Q: What does DFT-PBEsol give for Cs2NaRhCl6 (space group #164)?
A: The mh* (harmonic average over directions) is 3.745 m0, the isotropic shear modulus μ (Hill approximation) is 6.30 GPa, the modulus of elasticity (Hill average) is 15.26 GPa, the C11 is 23.23 GPa and the C12 is 6.76 GPa.

Q: What does DFT-r2SCAN give for LaNi2P2 (space group #139) (+2% biaxial strain in the (001) plane, other dimensions held)?
A: The average nearest-neighbour interatomic distance is 2.482 angstrom, the shortest La nearest-neighbour distance is 3.165 angstrom and the distance from La to its farthest first-shell neighbor is 3.171 angstrom.

Task: estimate the DFT-PBEsol result for ordered Sr1.5Ca0.5NF (space group #166).
Answer: compression modulus 64 GPa

Q: What does optPBE-vdW give for ordered Mg0.25Cd0.75Se0.25Te0.75 (space group #25) (+2% uniaxial strain along [010])?
A: The strain energy per atom is 1.463 meV per atom and the uniaxial stress (tension positive) is 0.715 GPa.